DFT results

Q: What does r2SCAN on HSE06 geometries give for the As-Ga pair (As_Si–Ga_Si) in α-quartz silicon dioxide [P3221] (charge +1, spin 1/2, about C1 symmetry, nucleus: O with 1 Si at 1.70 Å and 1 Ga at 1.94 Å, with the most spin) (remark: HSE06, which gave the structure, may spread the hole too far)?
A: The quadrupolar coupling constant χ of oxygen-17 is -10.3 MHz and the net unpaired spin inside the atomic Voronoi polyhedron is 0.702 electrons.